trigonal ordered ZnSe0.5Te0.5 (P3m1) by DFT-PBEsol (remark: without LO-TO splitting) => highest zone-center phonon frequency 214 cm⁻¹
tetragonal Nb2S (niobium sulfide) (P4/nmm), ε_[110] = +2%, uniaxial by rVV10 (remark: without LO-TO splitting) => highest zone-center phonon frequency 301 cm⁻¹